First-principles data

Calculations on Ni7Pt5 (space group Pmmm) with r²SCAN yield a magnetization of 0.61 T and a degree of spin polarisation at the Fermi energy of -73 %. With r²SCAN, we obtain for CrMnIrGe (space group F-43m) a magnetization of 0.36 T and a degree of spin polarisation at the Fermi energy of -67 %. With r²SCAN, we obtain for Na2TiV2S6 (space group C2/m) a magnetization of 0.22 T and a degree of spin polarisation at the Fermi energy of 100 %. With r2SCAN+U, we obtain for MnAl2AsO8 (space group Cmmm) a magnetization of 0.25 T and a degree of spin polarisation at the Fermi energy of 45 %. With r2SCAN+rVV10, we obtain for MgUCl6 (space group C2/m) a magnetization of 0.11 T. With r2SCAN+U, we obtain for Mn2Am3Sb3O14 (space group R-3m) a magnetization of 0.74 T. With r2SCAN+U, we obtain for MgVO(PO4) (space group P-1) a magnetization of 0.26 T. Calculations on CsBeMnSe3 (space group Cmcm) with r2SCAN+rVV10 yield a magnetization of 0.31 T and a degree of spin polarisation at the Fermi energy of 100 %. In the lab, Mn1.2Ga (alloy, L10, P4/mmm) shows a saturation magnetisation of 0.78 T (polycrystal, melt-spun and annealed ribbon). Calculations on Mn6Ga5 (space group C2/m) with r²SCAN yield a magnetization of 0.44 T and a degree of spin polarisation at the Fermi energy of -12 %. Calculations on PaNp2S3 (space group C2/m) with r²SCAN yield a magnetization of 0.31 T and a degree of spin polarisation at the Fermi energy of -10 %. Calculations on CsCoFe2Cl8 (space group P-1) with r2SCAN+U+rVV10 yield a magnetization of 0.21 T and a degree of spin polarisation at the Fermi energy of -100 %. Calculations on LaCrFeP2 (space group I-4m2) with r²SCAN yield a magnetization of 0.51 T and a degree of spin polarisation at the Fermi energy of -3 %. With r²SCAN, we obtain for PdGaTeO6 (space group C2/c) a magnetization of 0.12 T. With r2SCAN+rVV10, we obtain for La3CSb (space group P63/mmc) a magnetization of 0.078 T and a degree of spin polarisation at the Fermi energy of 8 %. With r²SCAN, we obtain for Fe2Rh5Pt (space group I4/mmm) a magnetization of 0.89 T and a degree of spin polarisation at the Fermi energy of -4 %. Calculations on Sr5Si3H (space group I4/mcm) with r²SCAN yield a magnetization of 0.044 T and a degree of spin polarisation at the Fermi energy of -72 %. With r2SCAN+U+rVV10, we obtain for Rb3NaCr2Br9 (space group P-3m1) a magnetization of 0.18 T. With r²SCAN, we obtain for MgRh2Pt8 (space group C2/m) a magnetization of 0.11 T and a degree of spin polarisation at the Fermi energy of 11 %. Calculations on Rb3Li2CuF9 (space group P-3m1) with r²SCAN yield a magnetization of 0.055 T and a degree of spin polarisation at the Fermi energy of 100 %. Calculations on Nb12O29 (space group C2/m) with r²SCAN yield a magnetization of 0.029 T and a degree of spin polarisation at the Fermi energy of 57 %. With r2SCAN+rVV10, we obtain for SrHgUBr6 (space group P-31c) a magnetization of 0.065 T. Calculations on Y2Co3Ga (space group P63/mmc) with r²SCAN yield a magnetization of 0.47 T and a degree of spin polarisation at the Fermi energy of -57 %. Calculations on V2CrRu (space group P4/mmm) with r²SCAN yield a magnetization of 0.004 T and a degree of spin polarisation at the Fermi energy of 64 %. With r²SCAN, we obtain for Sc11Ag4In9 (space group Cmmm) a magnetization of 0.008 T and a degree of spin polarisation at the Fermi energy of -3 %.